First-principles data

C on O's site in monoclinic HfO2 in P21/c (on the O site with 3 Hf neighbours at a mean 2.08 Å, net spin 0 μB at charge +4 and 1 μB at charge +3, in a metastable form at charge +3) was studied in r2SCAN (remark: it has rearranged away from the named sites; such barriers missed their lab check, and real ones can be far lower), where its classical electron trapping barrier from configuration-coordinate potential energy curves, defect charge +4 before capture equals 0.88 eV and its ΔE_b for e⁻ capture (Marcus), initial charge state +4 equals 0.32 eV.